Calculations on the Ru_{In} defect in InAl3P4 [P-43m] (ordered alloy) with DD-RSH-CAM yield a nearest-neighbor Ru-P distance (charge state -2) of 2.37 Å and a displacement of Ru from the lattice site in charge state -2 of 0.00 Å.